Computed values

Compound, Symmetry, Method, O 2p PDOS per atom integrated over occupied states, Normalized first moment of the occupied O 2p projected density of states about the VBM [eV], F 2p PDOS per atom integrated over occupied states, Normalized first moment of the occupied F 2p projected density of states about the VBM [eV]
Rb3TeO3F3, R3, r2SCAN, 5.1, -1.05, 5.7, -3.80